Within r²SCAN, from the optical spectrum, Sr₂Mg₂Hg [#71] is found to have a plasma energy of the free electrons of 3.50 eV.
Within r²SCAN, from the optical spectrum, TaNbS [#129] (wavelength: 633, thickness: 10) is found to have a plasma energy of the free electrons of 3.39 eV.